Computed values

With r2SCAN+rVV10//rev-vdW-DF2, we obtain for the reaction N2* → 2 N* on Si-terminated IrSi(011) (axes b < a < c) (remark: not checked against measurements) a reaction energy relative to isolated adsorbed species, without coadsorbate interactions of 1.61 eV.
Calculations on ZnI2(a) → ZnI(a) + I(a) on the Mo(110) facet with harmonic transition-state theory on rev-vdW-DF2 (remark: this method missed its lab check on barriers; the barrier may be far too high, as the path may not begin at the reactant's lowest pose; the path may not begin at the reactant's pose; no saddle, as the path falls straight to the products) yield a log10 of the reaction probability per incident gas molecule at 300 °C of 0.0.